Calculated properties

Task: estimate the r2SCAN result for CuMoFe2Pt4 (No. 123) (under biaxial strain of -0.75% in the (001) plane).
Answer: density of states within about 0.2 eV of the Fermi level 0.528 states/eV per atom, spin polarisation near the Fermi level -20.63 %, largest spin moment on one atom 3.261 μB, energy relative to the unstrained cell 1.872 meV/atom and mean in-plane stress, positive in tension -2.707 GPa

Task: estimate the optPBE-vdW result for Ti2CoSb (No. 11).
Answer: density of states within about 0.2 eV of the Fermi level 0.860 states/eV per atom

Q: What does vdW-DF2 give for MoIr2Co (No. 38)?
A: The density of states within about 0.2 eV of the Fermi level is 0.756 states/eV per atom, the spin polarisation near the Fermi level is 5.24 % and the largest spin moment on one atom is 0.734 μB.

Q: What does PBEsol give for ScTaAu8 (No. 83)?
A: The density of states within about 0.2 eV of the Fermi level is 0.328 states/eV per atom.

Task: estimate the r2SCAN result for Ti6Si2BC (C2/m) (-1% biaxial strain in the (001) plane).
Answer: density of states within about 0.2 eV of the Fermi level 0.609 states/eV per atom, energy relative to the unstrained cell 2.775 meV/atom and mean in-plane stress, positive in tension -3.222 GPa

Task: estimate the WC result for Ag3Cu3Sn2 (No. 47).
Answer: density of states within about 0.2 eV of the Fermi level 0.276 states/eV per atom

Q: What does vdW-DF3-opt1 give for Al5N2P2As (No. 119) (in the Al5N2P2Sb lattice)?
A: The density of states within about 0.2 eV of the Fermi level is 0.085 states/eV per atom.

Q: What does PBEsol give for Si4C3Ge (No. 6) (+3.6% shear, axes [100] and [010])?
A: The density of states within about 0.2 eV of the Fermi level is 0.135 states/eV per atom, the energy relative to the unstrained cell is 4.961 meV/atom and the shear stress is 3.523 GPa.